First-principles data

With PBE+D3(BJ), we obtain for SnTaS3Se [P3m1] (on the lattice of VSnS3Se) a calculated band gap of 0.00 eV.
Calculations on SrK2H2Cl2 [P4/mmm] (at 4 GPa) with HSE06@PBE yield a calculated band gap of 3.71 eV.